First-principles data

Within HSE06+D3(BJ), the neutral point defect Se_W (next to 3 S and 3 Se) in SSe2TeW2 (space group P3m1, no. 156) (supercell of 24 atoms) (remark: doubtful: the k-points may have missed a band edge, or a crossing of bands) is found to have a theoretical highest occupied to lowest unoccupied eigenvalue gap of 0.571 eV.